RPBE gives the (100) face of Ru4AlGe3 (space group Pmmm, No. 47) (remark: on the first side of (100), next to Ru) a dissociative chemisorption energy of H2 with fragments on neighbouring sites at the RPBE level of -0.24 eV.
RPBE predicts that the (111) face of Ca2SnO4 (calcium orthostannate) (space group Pbam, No. 55) (remark: on (111), next to Ca and O) has a dissociative chemisorption energy of H2 with fragments on neighbouring sites at the RPBE level of -0.15 eV.